According to GGA-PBEsol, the (100) surface of ZrTiSn [I4/mmm] (7.9 Å film) has a D(E) averaged from about 0.2 eV below to about 0.2 eV above E$_F$ of 1.141 states/eV per atom, a spin polarization near the Fermi level of -0.04 % and a maximum local spin moment of 0.903 μ_B.
According to r²SCAN, the orthorhombic platinum monosilicide (001) surface [Pnma] (thickness t = 8.9 Å) has a D(E) averaged from about 0.2 eV below to about 0.2 eV above E$_F$ of 0.345 states/eV per atom.
At the r2SCAN+D3(BJ) level, a sheet of monoclinic HfTaTi$_2$Se$_8$ [C2/m] (2L) shows a D(E) averaged from about 0.2 eV below to about 0.2 eV above E$_F$ of 0.383 states/eV per atom.
At the HSE level, a (0001) film of metallic rhodium (Rh) (roughly 13 angstroms thick) shows a D(E) averaged from about 0.2 eV below to about 0.2 eV above E$_F$ of 0.967 states/eV per atom.
At the r²SCAN level, a (100) film of ScMnSi (about 8 Å thick, orientation given in the ordered crystal's axes, with iron in place of the outermost manganese) shows a D(E) averaged from about 0.2 eV below to about 0.2 eV above E$_F$ of 0.554 states/eV per atom, a spin polarization near the Fermi level of -26.94 % and a maximum local spin moment of 2.575 μ_B.
According to GGA-PBEsol, the tetragonal BaScAu (101) surface [P4/nmm] (thickness t = 12.1 Å) has a D(E) averaged from about 0.2 eV below to about 0.2 eV above E$_F$ of 1.431 states/eV per atom.
At the r²SCAN level, the (101) surface of IrCu [P4/nmm] (10.1 Å film) shows a D(E) averaged from about 0.2 eV below to about 0.2 eV above E$_F$ of 0.913 states/eV per atom.
At the HSE06+D3(BJ) level, a sheet of monoclinic PtNb$_2$Se$_6$ [C2/m] (2L) shows a D(E) averaged from about 0.2 eV below to about 0.2 eV above E$_F$ of 0.141 states/eV per atom.
According to BEEF-vdW, the tetragonal BaZn$_3$Ga (100) surface [I4mm] (thickness t = 9.0 Å) (remark: doubtful) has a D(E) averaged from about 0.2 eV below to about 0.2 eV above E$_F$ of 0.616 states/eV per atom.
According to HSE, tetragonal RuPt$_2$ [I4/mmm] has a D(E) averaged from about 0.2 eV below to about 0.2 eV above E$_F$ of 0.924 states/eV per atom and a Fermi-surface average of v$_F$ of 5.269 10⁵ m/s.
According to GGA-PBEsol, a (001) film of NbV2Ga2 (about 10 Å thick ({110} on the underlying tetragonal axes), with Ta for the outermost V) has a D(E) averaged from about 0.2 eV below to about 0.2 eV above E$_F$ of 0.828 states/eV per atom.
According to HSE, a (101) film of BaPt$_4$Al$_4$ (about 8 Å thick, orientation given in the ordered crystal's axes, with gallium in place of the outermost aluminum) has a D(E) averaged from about 0.2 eV below to about 0.2 eV above E$_F$ of 0.335 states/eV per atom.